Compound  Symmetry  Case  Method  Remark  Result
YMgAu  P-62m  (11-20) surface  r2SCAN  on the Y2Mg side of (11−20), C next to Y, H to Au and Y  r2SCAN CH4(g) dissociative chemisorption barrier 0.80 eV; E_a(CH4* dissociation, r2SCAN) 0.93 eV; transition-state (TS) energy for CH4 splitting at the r2SCAN level 0.80 eV
YMgSn2  I-42m  -  r2SCAN  -  E_form of the lowest-energy stoichiometric antisite pair 0.99 eV
RbVN2  I-42d  (101) surface  r2SCAN+rVV10  -  E_vac − E_VBM 2.94 eV
Ti3Zn2N  P4132  (310) face  r2SCAN  -  surface energy 2.13 J m⁻²
Th3Ni3Sn4  I-43d  -  r2SCAN  -  magnetization M 0.00 μ_B/atom
ZnCo3Fe8O16  P-4m2  -  r2SCAN  -  formation energy -1.55 eV atom⁻¹
Y4Si3  I-43d  -  LDA  -  formation energy -0.80 eV atom⁻¹
La3PBr3  I4132  (310) face  r2SCAN  -  work function 2.44 eV
ordered ZnSiAs0.5P1.5  C2  -  r2SCAN+rVV10  -  B_0 92 GPa
TiTaN  P3m1  (01-11) surface  r2SCAN  on the TaN side of (01−11), with the saddle 0.64 eV below the gas  r2SCAN H2O(g) dissociative chemisorption barrier 0.00 eV
Hf36AgGe12N12  Pm  NSP calculation  r2SCAN  -  formation energy -1.09 eV atom⁻¹
ordered K0.5Na1.5Ga2Se3  C2/m  -  the study of doping limits (r2SCAN+rVV10, against HSE06's band edges)  -  n-type pinning energy below the CBM 0.21 eV; p-type Fermi-level pinning energy above the valence-band maximum -0.47 eV
CoCr2Se4  C2/m  -  r2SCAN  -  V/N 19.0 Å³/atom
CdIBr  R3m  -  r2SCAN+rVV10  -  magnetization M 0.00 μ_B/atom
Y5Ta2O12  C2/m  -  r2SCAN  -  magnetization M 0.00 μ_B/atom
NaNb3O8  P21/c  -  r2SCAN  -  formation energy -2.85 eV atom⁻¹
Ca3YIn4  P4/mmm  -  r2SCAN  -  calculated VBM–CBM gap 0.00 eV
antifluorite Mg2C  -  -  r2SCAN  -  V/N 13.2 Å³/atom
BaLa2F8  C2/m  -  PBE0  -  V/N 16.2 Å³/atom
NaLi2In6  Immm  (101) face  r2SCAN  -  surface energy 0.41 J m⁻²
θ-TaN  P-6m2  -  PBEsol  -  magnetization M 0.00 μ_B/atom
TiGe15Te8Se8  P1  -  r2SCAN  -  mass density 5.63 g/cm^3; energy relative to competing phases 116 meV atom⁻¹; cohesive energy E_c 3.29 eV atom⁻¹
Bi4GeSe7  P-3m1  -  HSE06+D3  -  calculated lowest direct bandgap 0.62 eV; calculated band-gap energy (incl. SOC) 0.00 eV; mass density 7.70 g/cm^3; energy relative to competing phases 11 meV atom⁻¹
PbSnTe2  P4/mmm  interstitial Cd atom  r2SCAN+rVV10, against HSE06's band edges  -  E_C − E_D 0.00 eV